According to GGA-PBEsol, a two-dimensional crystal of ordered Al0.625Ga0.375Te0.5Se0.5 (remark: doubtful: the cell and its end members may not have kept one structure) has a ΔE_mix vs. isostructural 2D Ga2TeSe and 2D Al2TeSe of -17.14 meV atom⁻¹.